Simulation summary

- InAg7O4 in C2/m, biaxially strained by +2.25% in the (001) plane: PBEsol (remark: doubtful: the average over energy may be far from the value at the Fermi level itself, and can even change the other way) electronic DOS in a window of about ±0.4 eV centered on the Fermi energy 0.096 states/eV per atom
- titanium aluminide (TiAl) in Pnma: PW91 electronic DOS in a window of about ±0.4 eV centered on the Fermi energy 0.732 states/eV per atom
- Sc3Co2Ge3 in Cmcm: PBEsol electronic DOS in a window of about ±0.4 eV centered on the Fermi energy 0.664 states/eV per atom
- iron selenide (FeSe) in Cmme, -1.5% uniaxial deformation along [010]: rev-vdW-DF2 electronic DOS in a window of about ±0.4 eV centered on the Fermi energy 0.679 states/eV per atom, highest spin magnetic moment among all atomic sites 1.344 μ_B, elastic strain energy 1.806 meV per atom, tension-positive uniaxial stress -2.083 GPa
- Ba3RhTaO7 in I4mm: LDA (remark: doubtful) electronic DOS in a window of about ±0.4 eV centered on the Fermi energy 0.201 states/eV per atom
- dititanium carbide (Ti2C) in Fd-3m, biaxially strained by +1% in the (001) plane: LDA electronic DOS in a window of about ±0.4 eV centered on the Fermi energy 0.540 states/eV per atom
- ScBAs2 in Amm2: PBEsol electronic DOS in a window of about ±0.4 eV centered on the Fermi energy 0.252 states/eV per atom
- Sr3Hf2NbO9 in P4/mmm: PBEsol electronic DOS in a window of about ±0.4 eV centered on the Fermi energy 0.153 states/eV per atom
- HfTi5C3N3 in Cm, +3.6% biaxial strain in the (100) plane, other dimensions held: vdW-DF-cx electronic DOS in a window of about ±0.4 eV centered on the Fermi energy 0.334 states/eV per atom
- TaNbW2 in C2/m, C2/m order with 44% unlike pairs: PBE+SOC electronic DOS in a window of about ±0.4 eV centered on the Fermi energy 0.663 states/eV per atom
- Ni8In3Bi in P-6m2: PBE electronic DOS in a window of about ±0.4 eV centered on the Fermi energy 0.750 states/eV per atom
- Ta2MoCo9 in R3m: PBEsol electronic DOS in a window of about ±0.4 eV centered on the Fermi energy 0.988 states/eV per atom
- WMo3Se3Te5 in Pm, biaxially strained by -1.5% in the (001) plane: r²SCAN+D3(BJ) electronic DOS in a window of about ±0.4 eV centered on the Fermi energy 0.243 states/eV per atom, elastic strain energy 6.047 meV per atom, average of the two in-plane principal stresses (tension taken as positive) -2.780 GPa
- WMo7N8 in Cm, external pressure of 9 GPa: RPBE electronic DOS in a window of about ±0.4 eV centered on the Fermi energy 0.399 states/eV per atom
- Sn2Si4CGe5 in Cm, external pressure of 2 GPa: r2SCAN electronic DOS in a window of about ±0.4 eV centered on the Fermi energy 0.099 states/eV per atom
- HfTa3O8 in R-3, external pressure of 3 GPa: r2SCAN electronic DOS in a window of about ±0.4 eV centered on the Fermi energy 0.613 states/eV per atom